Calculated properties

Ga$_3$Pd$_2$Ba$_2$ in C2/m; r²SCAN; elastic tensor component C$_{44}$: 43.7 GPa; elastic tensor component C$_{55}$: 23.9 GPa; elastic tensor component C$_{66}$: 12.5 GPa; elastic tensor component C$_{15}$: -10.2 GPa; elastic tensor component C$_{25}$: 1.4 GPa; elastic tensor component C$_{35}$: 18.9 GPa